Computed values

Y₃Al₂InN₆ (space group C2/m, #12) / HSE06 hybrid DFT / electron effective mass m*: 0.45 mₑ